First-principles data

Calculations on Pt(110) [Fm-3m] grown on AuZn(110) [Pm-3m] with r2SCAN+rVV10 yield a work of separation of 3.78 J/m², a shortest distance across of 2.59 Å and a contact potential of 0.512 eV.